Calculated properties

PBE gives the (001) facet of orthorhombic PdGe (12.4 Å film) a DOS within ~0.2 eV of EF of 0.399 states/eV per atom.

PBE gives the (001) facet of Ta₂TiC₃ [Immm] (9.4 Å film) a DOS within ~0.2 eV of EF of 0.343 states/eV per atom.

r²SCAN gives the (001) facet of rutile MoO₂ (6.7 Å film) a DOS within ~0.2 eV of EF of 0.193 states/eV per atom.

r²SCAN gives anti-CdCl2-type Y₂C a DOS within ~0.2 eV of EF of 0.774 states/eV per atom and an avg. Fermi velocity vF of 2.363 10⁵ m/s.

r²SCAN+rVV10 predicts that the (111) surface of YSn3 [Pm-3m] (5.3 Å film) (remark: doubtful) has a DOS within ~0.2 eV of EF of 0.455 states/eV per atom.

optB86b-vdW predicts that W [Im-3m] has a DOS within ~0.2 eV of EF of 0.456 states/eV per atom and an avg. Fermi velocity vF of 8.258 10⁵ m/s.

PBEsol predicts that the (111) facet of face-centered cubic Ru (19.8 Å film) has a DOS within ~0.2 eV of EF of 1.222 states/eV per atom.

WC gives a (001) film of In (about 13 Å thick, with Al for the outermost In) (remark: doubtful) a DOS within ~0.2 eV of EF of 0.470 states/eV per atom.

LDA gives the (0001) facet of Au₂InGa₂ [P6₃/mmc] (6.4 Å film) a DOS within ~0.2 eV of EF of 0.346 states/eV per atom.

LDA predicts that the (101̄0) facet of WAl₅ [P6₃22] (8.4 Å film) has a DOS within ~0.2 eV of EF of 0.494 states/eV per atom.

LDA predicts that the (112̄0) facet of PdNi [R3̄m] (5.3 Å film) has a DOS within ~0.2 eV of EF of 1.750 states/eV per atom, an electron spin polarization in an energy window around EF of -80.91 % and a maximum spin magnetic moment on a single atom of 0.931 Bohr magnetons.

vdW-DF-cx predicts that HfSnS4 [C2/m] has a DOS within ~0.2 eV of EF of 0.120 states/eV per atom.

PBE gives the (001) facet of Ru₂GaBi [P2₁] (5.1 Å film) a DOS within ~0.2 eV of EF of 0.647 states/eV per atom.

PBEsol gives the (100) surface of Zr3RhCu2 [Cmmm] (9.1 Å film) a DOS within ~0.2 eV of EF of 1.154 states/eV per atom.

LDA gives tetragonal FeTe a DOS within ~0.2 eV of EF of 0.784 states/eV per atom, an avg. Fermi velocity vF of 2.983 10⁵ m/s, an electron spin polarization in an energy window around EF of 1.05 % and a maximum spin magnetic moment on a single atom of 2.064 Bohr magnetons. In experiments on it, the ordered moment is 2 μB (for Fe).

PBE predicts that the (001) facet of β-FeB [Pnma] (8.0 Å film) has a DOS within ~0.2 eV of EF of 0.641 states/eV per atom, an electron spin polarization in an energy window around EF of -32.85 % and a maximum spin magnetic moment on a single atom of 2.020 Bohr magnetons.

PBEsol predicts that the (010) facet of TiMoPt₂Ni₂ [Cm] (4.1 Å film) has a DOS within ~0.2 eV of EF of 1.213 states/eV per atom.

rev-vdW-DF2 gives the (100) facet of W₂MoSi₆ [C2/m] (11.8 Å film) a DOS within ~0.2 eV of EF of 0.326 states/eV per atom.

rev-vdW-DF2 gives PdNiSi₄ [R3̄m] a DOS within ~0.2 eV of EF of 0.333 states/eV per atom.

PBEsol gives TiTaRu₂ [Fm3̄m] (remark: doubtful) a DOS within ~0.2 eV of EF of 0.877 states/eV per atom.

revPBE gives SrPdCdGa₂ [P4/nmm] (remark: doubtful) a DOS within ~0.2 eV of EF of 0.484 states/eV per atom.

LDA predicts that a slab cut parallel to the (100) plane of CaPd₂As₂ (about 9 Å thick (on the ordered crystal's own axes), with Ge for the outermost As) (remark: doubtful) has a DOS within ~0.2 eV of EF of 0.545 states/eV per atom.

PBEsol+D3(BJ) gives the (110) facet of face-centered cubic Au (10.1 Å film) a DOS within ~0.2 eV of EF of 0.234 states/eV per atom.

LDA gives an ultrathin sheet of TiSeTe [P3m1] (2 layers) a DOS within ~0.2 eV of EF of 0.439 states/eV per atom.